{"compound": "Cu4ZnCoPb2Se8", "space_group": "Amm2", "method": "DFT-HSE06", "computed band gap [eV]": 0.00}
{"compound": "SrRu2Ge2", "space_group": "I4/mmm", "system": "(100) surface, 8.6 Å film", "method": "DFT-PBEsol", "work function [eV]": 4.00}
{"compound": "Sc3CoCu2(010) surface", "space_group": "Cmmm", "system": "6.7 Å thick film", "method": "DFT-r2SCAN", "net moment [μB/atom]": 0.00}
{"compound": "Al6N2P3As", "space_group": "Cm", "method": "DFT-HSE06", "computed widest gap near the Fermi level [eV]": 1.396, "computed gap between filled and empty levels [eV]": 1.396}
{"compound": "Ti2TaPt3", "space_group": "Imma", "system": "Nb incorporated on the Ti sublattice (next to 8 Pt, 2 Ta and 2 Ti), 1 out of 12", "method": "DFT-PBEsol", "substitution energy [eV]": 0.51}
{"compound": "La2ScZn", "space_group": "P4mm", "system": "neutral Zn vacancy, 32-atom cell", "method": "DFT-r2SCAN", "density of states within about 0.4 eV of the Fermi level [states/eV per atom]": 1.248}
{"compound": "NiBi2F8", "system": "Sn incorporated on the Bi sublattice in a sheet, 1 out of 6", "method": "DFT-PBEsol", "remark": "not the ground state; doubtful", "electron affinity [eV]": 6.16}
{"compound": "SrSnS3(11-20) surface", "space_group": "R-3", "system": "13.6 Å thick film", "method": "MS0", "remark": "doubtful: it includes the strain energy of another functional's geometry", "surface energy [J/m2]": 0.32}
{"compound": "CaGeO3", "space_group": "I4/mcm", "method": "SCAN", "computed band gap [eV]": 2.34}
{"compound": "Ta2WMoO11", "space_group": "R3m", "method": "HLE17", "computed band gap [eV]": 2.82}
{"compound": "BaAuIn2Si", "space_group": "I4mm", "system": "neutral Si-site vacancy, 25-atom supercell", "method": "DFT-r2SCAN", "mean outward shift of the defect site's first shell of neighbours [Å]": 0.404, "largest shift of a host atom [Å]": 0.404}
{"compound": "WMo2Se2Te4", "space_group": "P3m1", "method": "DFT-HSE06", "computed widest gap near the Fermi level [eV]": 0.880, "computed gap between filled and empty levels [eV]": 0.880}
{"compound": "Ir3Ni", "space_group": "P4/mmm", "system": "Pd incorporated on the Ni sublattice, 1 out of 8", "method": "TM", "density of states within about 0.4 eV of the Fermi level [states/eV per atom]": 1.129}
{"compound": "Ge4Si3", "space_group": "I-4m2", "system": "neutral Si-site vacancy (site 1 of 3), 70-atom supercell", "method": "DFT-PBEsol", "computed gap between filled and empty levels [eV]": 0.000}
{"compound": "NpCuPO", "space_group": "P4/nmm", "method": "optPBE-vdW", "remark": "doubtful: it includes the strain energy of another functional's geometry", "energy of formation [eV/atom]": -1.62}
{"compound": "Hf2Ir(100) surface", "space_group": "I4/mmm", "system": "4.9 Å thick film", "method": "DFT-r2SCAN", "surface energy [J/m2]": 2.70}
{"compound": "HfRuCoAl", "space_group": "Imm2", "method": "DFT-PBEsol", "density of states within about 0.4 eV of the Fermi level [states/eV per atom]": 0.242, "shear modulus (Hill average) [GPa]": 107.5, "Young's modulus (Hill average) [GPa]": 274.3, "Poisson's ratio (Hill average)": 0.275, "longitudinal speed of sound in a polycrystal [km/s]": 5.678, "transverse speed of sound in a polycrystal [km/s]": 3.161}
{"compound": "Pd2PtGe2", "space_group": "Cmc21", "method": "DFT-r2SCAN", "lattice constant a [Å]": 3.791, "lattice constant b [Å]": 13.65, "lattice constant c [Å]": 6.130, "density [g/cm³]": 11.58, "mean distance to the nearest neighbour [Å]": 2.529, "shortest distance between two atoms [Å]": 2.512}
{"compound": "NaMg2AlSe3S", "space_group": "Cm", "method": "DFT-PBEsol", "energy of formation [eV/atom]": -1.14}
{"compound": "ordered InTe0.25Se0.375S0.375", "space_group": "Cm", "system": "2D slab, 2L", "method": "HSE06+D3(BJ)", "mean electron mass [m_e]": 0.19}
{"compound": "Heusler MnCo2Si", "space_group": "Fm-3m", "system": "Ga incorporated on the Si sublattice, 1 out of 8", "method": "DFT-PBEsol", "density of states within about 0.4 eV of the Fermi level [states/eV per atom]": 0.391, "spin polarisation near the Fermi level [%]": 66.80, "net spin moment of the cell [μB]": 39, "largest spin moment on one atom [μB]": 2.924}
{"compound": "Cs2TeI4", "space_group": "I4/mmm", "method": "DFT-PBEsol", "computed band gap [eV]": 1.46}
{"compound": "Ir2InO6(11-20) surface", "space_group": "P-31m", "system": "7.7 Å thick film", "method": "HISS", "remark": "doubtful: this k-mesh is coarse for a metal", "work function [eV]": 6.24}
{"compound": "La9Co2Sn3", "space_group": "P-3m1", "method": "r2SCAN+rVV10", "density of states within about 0.4 eV of the Fermi level [states/eV per atom]": 0.808}